Ti2VCN2 in P-3m1, -1.6% uniaxial strain along [0001] by GGA-PBE (remark: doubtful) => average transverse strain 0.403 %